When a F atom occupying an O lattice site (F_O) in Sr2RhTaO6 (space group I4/m, no. 87) (8h site at (0.22, 0.29, 0)) is calculated with r2SCAN with HSE06 band edges (remark: further charges may be stable), the transition level above valence band (+1/0) is 2.25 eV and the transition level below conduction band (+1/0) is 0.77 eV.
We ran r2SCAN with HSE06 band edges on a Ge vacancy (V_Ge) in lithium calcium germanate (space group I-42m, no. 121) (under the most favorable growth conditions for the defect) (remark: further charges may be stable) and found that its formation energy with Fermi level at valence band top (charge +4) is 1.87 eV, its formation energy with Fermi level at valence band top (charge +3) is 1.09 eV, its formation energy with Fermi level at valence band top (charge +2) is 1.31 eV, its formation energy with Fermi level at valence band top (charge +1) is 2.90 eV, its formation energy with Fermi level at valence band top (charge 0) is 5.26 eV and its formation energy with Fermi level at valence band top (charge -1) is 8.49 eV.
We ran r²SCAN on Cu2HgSiTeS3 (110) (space group Cm, no. 8) (terminated by half a plane of Hg over Te, from the bulk band edges) and found that its ionization energy is 4.59 eV.
When a Si vacancy (V_Si) in BaCa2MgSi2O8 (space group P-3, no. 147) is calculated with r2SCAN with HSE06 band edges, the transition level above valence band (+3/+2) is 0.62 eV, the transition level below conduction band (+3/+2) is 6.31 eV, the transition level above valence band (+2/+1) is 1.73 eV, the transition level below conduction band (+2/+1) is 5.21 eV, the transition level above valence band (+1/0) is 1.90 eV and the transition level below conduction band (+1/0) is 5.04 eV.
When the (01-12) surface of WMoF6 (space group R-3) (ending in half a plane of F over 2 F and WMo, from the bulk band edges) is calculated with HSE06, the ionization energy is 5.85 eV.
When Zn2Si2AsP3 (100) (space group C2, no. 5) (terminated by half a plane of P over ZnSi) is calculated with r²SCAN, the calculated gap at face is 0.88 eV.
We ran r2SCAN with HSE06 band edges on La on Sr's site in Sr3WN4 (space group Pmn21) (site 4b at 0.24 0.33 0.5) and found that its transition level above valence band (+1/0) is 2.87 eV and its transition level below conduction band (+1/0) is 0.26 eV.
When the (110) surface of Y3ScO6 (space group Ia-3) (ending in YO2 over Sc2O2, from the bulk band edges) is calculated with r²SCAN, the ionization energy is 5.72 eV.